Simulation summary

crystal	symmetry	functional	result
NaNp2F8	C2/m	r2SCAN meta-GGA	magnitude of the spin contribution to the neptunium magnetic moment in the presence of SOC 2.88 Bohr magnetons; total m_s (with SOC) 6.75 μB per formula unit
tantalum molybdenum beryllium boride (TaMo₃BeB₃)	No. 38	r2SCAN meta-GGA	distance between nearest boron atoms 1.88 Å; shortest Be–B distance 1.93 Å; shortest Mo–B distance 2.34 Å; shortest Ta–B distance 2.35 Å